DFT results

Ba$_{3}$SiO$_{5}$ (I4/mcm, No. 140); G0W0 with the Bethe-Salpeter equation (from r²SCAN); calculated optical gap by G0W0 and the Bethe-Salpeter equation 5.11 eV; energy of the lowest direct exciton by G0W0 and the Bethe-Salpeter equation 5.13 eV; calculated binding energy of the exciton that the optical gap counts 0.65 eV
vacancy-ordered double perovskite Cs$_{2}$TeCl$_{6}$; r²SCAN+rVV10; density 3.61 g/cm³; energy above competing phases -107 meV/atom; cohesive energy 2.94 eV/atom [measured: density = 3.5 g/cm³ (K2PtCl6 type, 298 K, pycnometry in CCl4)]
Co3(BO3)(PO4) (Cm); r²SCAN+U; bulk modulus 108 GPa
Th2C2Bi (C2/c); r2SCAN; density 10.19 g/cm³; energy above competing phases -67 meV/atom; cohesive energy 6.49 eV/atom; states at Fermi level 0.20 per eV per atom